r2SCAN+D4 predicts that ZrTe2S in P21/m, No. 11 has a spectral width of the transparent region above the lowest plasmon frequency of 0.00 eV, a light transmittance τ_v of a layer of thickness 10 nm under daylight illumination of 25 %, a bandwidth of hyperbolic dispersion of 0.14 eV, a CIE 1976 a,b chroma of 6, a L* value of 73 and an a* of -5. r2SCAN predicts that Ac4IrCTeI in P3m1, No. 156 has a mass density of 8.57 g/cm3, a signed distance to the hull of all other phases (positive above) of 103 meV/atom, a cohesive energy per atom of 5.07 eV atom⁻¹ and a DOS(E_F) of 0.29 per eV per atom. r2SCAN+U predicts that Cr2TiV2O10 in Pc has a volume per atom of 10.0 Å³/atom. r2SCAN gives a (100) slab of Ti9Sn4O26 in C2/m, No. 12 a surface formation energy of 0.84 J/m2. a fit to the RPA's screening (on r2SCAN's bands) predicts that AlRhO3 in P63/mmc, No. 194 has an inverse screening length μ of 1.47 Å⁻¹. AMSET without the carriers' screening of phonons (r2SCAN's bands fitted to HSE06's, with spin-orbit coupling) gives YAgTe2 in R3m, No. 160 (temperature: 900, bands: hse06, carriers: holes, doping: 19) a p-type Seebeck coefficient S (10¹⁹ cm⁻³, 900 K, AMSET) of 332 μV/K, a p-type PF_max (AMSET, 900 K) of 10.0 μW/(cm K²), a peak thermoelectric power factor (PF) for holes along the most favorable axis calculated with AMSET at 900 K of 11.6 μW/(cm K²), a p-type power factor anisotropy at 900 K (AMSET, best-axis peak over worst-axis value at the same doping) of 1.2 and a maximum p-type thermoelectric figure of merit at 900 K (assumed κ_L) of 0.46. a thermal average over PBEsol's bands (fitted to HSE06's, with spin-orbit coupling) gives SrZnOTe in P3m1 (carriers: holes) a hole transport effective mass m*_σ from HSE06 bands of 0.326 m_e. r2SCAN+rVV10 gives Ba2Ge4Te3Se7 in F-43m an enthalpy of formation of -0.76 eV atom⁻¹. r2SCAN gives Pd3SnO8 in Pm, No. 6 a mass density of 6.43 g/cm3, a signed distance to the hull of all other phases (positive above) of 34 meV/atom and a cohesive energy per atom of 3.96 eV atom⁻¹. PBE0 predicts that zinc metasilicate in Pnma, No. 62 has a static ε_r of 19.1. Boltzmann equation in r2SCAN gives ScRhO3 in R3c, No. 161 (temperature: 300, grain: 2) an average κ_L at room temperature (BTE, r2SCAN) of 25.14 W/mK, a worst-direction phonon thermal conductivity k_ph at room temperature (Boltzmann transport, r2SCAN) of 22.92 W/mK, a ratio of maximum to minimum directional lattice thermal conductivity at room temperature from the Boltzmann transport equation with the r2SCAN functional of 1.29, a mean relative phonon linewidth at room temperature (BTE, r2SCAN) of 0.86 %, an off-diagonal fraction κ_OD/κ_L at room temperature (BTE, r2SCAN) of 1.05 % and a r2SCAN-BTE mean phonon thermal conductivity κ_ph at room temperature with 2 nm grains of 2.16 W/mK. phonons alone in r2SCAN, at 300 K predicts that ScZrN2 in P4/mmm, No. 123 (spin-orbit: if heavy) has a phonon-limited electrical resistivity at room temperature of 10.69 uOhm cm and an electronic mean free path ℓ at room temperature from r²SCAN, with any spin–orbit coupling correction included of 10.7 nm. PBEsol predicts that a (011) slab of ScMo2C2H in Immm, No. 71 has a surface formation energy of 2.31 J/m2. r2SCAN predicts that Mo5As4Se in P-6m2, No. 187 (spin-orbit: if heavy) has a ρ_ph(300 K) along the best-conducting direction (r2SCAN, SOC-corrected where applicable) of 15.74 uOhm cm, a maximum-to-minimum directional resistivity ratio from r2SCAN with any spin-orbit coupling correction of 1.25, a phonon-limited resistivity at 77 K from the Ziman formula (r2SCAN, including any spin-orbit correction) of 2.20 uOhm cm, a r2SCAN phonon-limited temperature coefficient of resistivity α at room temperature with any correction for spin-orbit coupling of 0.374 % per K, a r2SCAN Drude scattering time τ of electrons at room temperature, including any SOC correction of 13.3 fs and a Drude plasma energy at the r2SCAN level, with any correction for the spin-orbit interaction of 4.68 eV. r2SCAN gives ordered PtSe0.25S0.75 in P-42m, No. 111 a shear modulus of 32 GPa and a modulus of elasticity in tension of 89 GPa. the Bethe-Salpeter equation for an X-ray absorption spectrum (on r2SCAN's bands) gives CsLiAlF5 in Imma a Li K-edge XANES first-peak cross section (BSE) of 7.60 Mb. r2SCAN+DMFT at 600 K, paramagnetic, with an assumed rate for phonons gives BaRu4O8 in I4/m, No. 87 (double counting: following, bands: r2scan, kelvin: 600) (remark: with mostly assumed scattering) a dc resistivity ρ at T = 600 K (DMFT) of 286 uOhm cm and a DMFT Seebeck coefficient at 600 K of 0.0 μV/K. r2SCAN gives osbornite (titanium(III) nitride) a bulk modulus of 297 GPa. Experiment gives it a bulk modulus of 325 GPa (cubic). r2SCAN predicts that a (001) slab of Mn6Co5Ge in Cmmm, No. 65 has a surface formation energy of 1.92 J/m2. r2SCAN gives La2HfTiO4N2 in Pc, No. 7 a volume per atom of 13.2 Å³/atom. r2SCAN predicts that RbRu2O6 in Fd-3m, No. 227 has a bulk modulus of 126 GPa. r2SCAN gives thallic chloride in Fddd, No. 70 (temperature: 300) a c-axis phonon thermal conductivity κ_ph at room temperature (Boltzmann transport equation, r²SCAN meta-GGA) of 0.88 W/mK. r2SCAN gives the (111) surface of WRuOs in Cmcm a surface formation energy of 3.21 J/m2. r2SCAN gives Mg3Zr9C2N10 in P-3m1, No. 164 an electrical resistivity of a square nanowire 8 nm wide at room temperature (r2SCAN) of 41.6 uOhm cm.